{"formula": "ScRhSi", "sg": "#62", "xc": "HSE06 hybrid DFT", "volume [A^3/atom]": 15.8}
{"formula": "KZnCdBO3Cl2", "sg": "#146", "case": "at 0.5 gigapascals", "xc": "r2SCAN meta-GGA", "volume [A^3/atom]": 22.1}